Within DD-PBE0 on HSE06 geometries, the Ba_Hf–S_O center in monoclinic hafnium oxide [P2₁/c] (charge +1, spin 1/2, on the O site with 3 Hf at a mean 2.08 Å, about C1 symmetry, nucleus: O with 3 Hf at 2.04 to 2.13 Å, 2.46 Å from the atom with the most spin) (remark: this charge is never the stable one) is found to have a ¹⁷O Fermi contact term of -29.0 MHz, an electron–nuclear dipolar coupling constant T for ¹⁷O (A∥ = A_iso + 2T) of -15.7 MHz, a CQ(¹⁷O) of 1.21 MHz and a net spin within the atom's Voronoi cell of 0.096 electrons.